First-principles data

Task: estimate the r2SCAN ΔSCF on r2SCAN+rVV10 geometries result for an O atom (in C4FeO4; bonded to C; O-C 1.15 Å; one of 2 alike) of the adsorbed product of the step Fe(CO)5 → Fe(CO)4* + CO on α-cristobalite SiO2(101) slab with single (Q3) silanols at a coverage of 4.9 nm⁻² (coverage 0.61 per nm²) (remark: not checked against measurements; the product may have lower forms).
Answer: ΔE_IS(O 1s) relative to O bonded to C in gaseous Fe(CO)5, averaged over 5 such O atoms -0.89 eV

Task: estimate the r2SCAN+rVV10 result for the ligand transfer O* + CF4 → O-CF3* + F*, which hands F to a top Al atom (originally bonded to 3 O) on a-Al2O3 surface, no adsorbates (1.11 nm² cell) (remark: not checked against measurements; one patch of a glass that a learned potential made).
Answer: E_a from the adsorbed state 1.47 eV, relative energy of the transition state, with the separated reactants as zero 1.15 eV, E_a,rev 3.63 eV and overall barrier height, max(E_j − E_i) for state j after state i 1.47 eV

Task: estimate the vdW-DF2 result for EtSH adsorbed on bare TiC(100) (coverage 0.82 per nm², intact) (remark: at best metastable, as a reacted form is lower in r2SCAN+rVV10).
Answer: shortest interfacial S-Ti bond, adsorbate S to substrate Ti 2.82 Å

Q: What does RPBE//rev-vdW-DF2 give for c-C(CH2O)CHCHCHCH/Pt(111) (remark: the same calculation in rev-vdW-DF2 missed its lab check)?
A: The formation energy relative to H2O(g), CH4(g) and H2(g) is 8.72 eV.

Q: What does HISS give for interstitial O near the interface of SiO2 on the polar faces of GaN (5.1 Å into the GaN from interface 2, the N face, (000-1), of GaN against SiO2, bonded to 4 Ga at charge +2, bonded to 3 Ga at charge -2) (remark: one site in one model; a metastable level in HSE06; includes a wider rearrangement of the stack; the defect moves or rebonds away from this site; the same calculation in HSE06 missed its lab check)?
A: The thermodynamic charge transition level ε(+2/0) referenced to the GaN valence band maximum is 1.99 eV.

Q: What does r2SCAN on r2SCAN+rVV10 geometries give for a C atom (bonded to 3 H and Al; one of 2 alike) of intact adsorbed AlHMe2 on amorphous HfO2 with 6.7 OH groups/nm² (coverage 0.84 per nm²) (remark: one small patch, and a learned potential made the glass)?
A: The ground-state QTAIM charge of C is -0.67 e, the final-state partial charge on C from Bader analysis, including the charge of the core hole is -1.33 e, the increase in the adsorbate's Bader electron population with the core hole (an overestimate of the charge transfer) is 0.12 and the CLS_max − CLS_min for C 1s over like atoms (initial state) is 0.09 eV.

Q: What does harmonic transition-state theory on RPBE//rev-vdW-DF2 give for the reaction Hf(CH3O)(MeCp)2(CH3)* → Hf(CH3O)(MeCp)2(CH2)* + H* on Si-terminated HfSi(210) (axes b < c < a) (remark: the reactant is unbound in this method, so this means little)?
A: The log10 k_fwd (s⁻¹) at 200 °C is -1.9, the log10 k_fwd (s⁻¹) at 300 °C is 0.8 and the log10 k_fwd (s⁻¹) at 400 °C is 2.7.

Q: What does r2SCAN+rVV10 give for the ligand transfer F* + Al(CH3)3 → CH3* + AlF(CH3)2, which hands CH3 to the added Zn atom (originally bonded to 5 F) on ZnF2(110) carrying one additional ZnF2 formula unit (1.65 nm² cell) (remark: this method missed its lab check on barriers; a surface atom is also pulled from its site; no saddle was found; the barrier from the intact adsorbed state is unknown)?
A: The barrier height measured from the initial state of the reaction path is 0.00 eV and the highest overall barrier between any state and a later state, with the desorption step counted is 2.23 eV.